TiNb3C2P2 (space group P3m1, No. 156), S substitutional on P (next to 3 Nb and 3 Ti), on 1 of 8 sublattice sites by SevenNet-0 (machine-learned potential) => substitution energy -0.49 eV
Sn2GeSe6 (space group C2/m, No. 12), two-dimensional (2D) nanosheet, 2 monolayers by r²SCAN => ionization potential (IP) 6.12 eV
Sn3Ge3Si (space group Cm, No. 8), neutral Sn monovacancy (site 5 of 6), calculated in a cell of 42 atoms by optB88-vdW => density of states within about 0.4 eV of the Fermi energy 0.202 states/eV per atom
Sc2InSe (space group R-3m, No. 166) by HSE06 => density of states within about 0.4 eV of the Fermi energy 0.403 states/eV per atom
BaSO4 (space group Pnma), (100) surface, 8.8 Å film by r²SCAN+D3(BJ)-ATM => surface formation energy 0.73 J/m2
Zr6GaBi2 (space group P-62m), (10-10) surface, 6.6 Å film by r²SCAN => surface formation energy 1.43 J/m2
Mg3Y3Zn2Al (space group P-62m) by PBEsol => lowest optical phonon frequency at Γ (imaginary shown as negative) 96.09 cm⁻¹
(001) Ag2In surface (space group Cmcm, No. 63), thickness t = 7.2 Å by r²SCAN => surface formation energy 0.68 J/m2
Y2Ni3ZnGa4 (space group P-4m2, No. 115), neutral Ni monovacancy (5-fold site), 30-atom supercell, referenced to the pure elements by HSE06 (remark: doubtful: it includes the strain energy of another functional's geometry) => E_f 0.96 eV
Mg3BN3 (space group P4/mmm, No. 123), Mn substitutional on B, on 1 of 8 sublattice sites by r²SCAN (remark: doubtful: differences from other cells or methods may come from unequal k-meshes, smearings or other settings) => maximum spin magnetic moment on a single atom 1.087 μ_B
BaMgS2, (001) slab, with a thickness of about 9 Å, orientation given in the ordered crystal's own axes by TASK => calculated minimum direct energy gap 3.633 eV
(110) SrLa2Ag surface (space group P4mm, No. 99), thickness t = 5.3 Å by r²SCAN => ⟨dNN⟩ 3.142 angstrom, film thickness t from the outermost nuclear positions 3.112 angstrom, shortest nearest-neighbor distance 3.010 angstrom